Task: estimate the r2SCAN + SOC result for holes in cesium palladium iodide (Cs2PdI6) [Fm-3m] (remark: The undoped crystal's own electrons and holes change the coefficient by 10 μV/K or more up to 10²⁰ per cm³ at 300 K, up to 10²⁰ at 600 K and up to 10²¹ at 900 K, and the second set's often at heavier doping and lower temperature too. Those values, of which some even have their sign reversed, hang on the gap, and on giving electrons and holes the same relaxation time. r2SCAN usually makes a gap too narrow. HSE06 gives these bands a gap of 0.40 eV).
Answer: thermoelectric power at 900 K and a carrier density of 1e+18 cm⁻³ -56 uV/K, thermoelectric power at 900 K and a carrier density of 1e+19 cm⁻³ -53 uV/K, thermoelectric power at 900 K and a carrier density of 1e+20 cm⁻³ -19 uV/K and thermoelectric power at 900 K and a carrier density of 1e+21 cm⁻³ 142 uV/K

Task: estimate the r2SCAN + SOC result for free carriers (electrons) in Al3AsTe3 [Cm] (remark: The undoped crystal's own electrons and holes change the coefficient by 10 μV/K or more up to 10¹⁸ per cm³ at 900 K, and the second set's often at heavier doping and lower temperature too. Those values hang on the gap, and on giving electrons and holes the same relaxation time. r2SCAN usually makes a gap too narrow. HSE06 gives these bands a gap of 1.13 eV).
Answer: maximum S²σ/τ at 300 K for abs(S) ≥ 100 μV/K 9.8 ×10¹⁰ W/(m K² s) and maximum S²σ/τ at 600 K for abs(S) ≥ 100 μV/K 32 ×10¹⁰ W/(m K² s)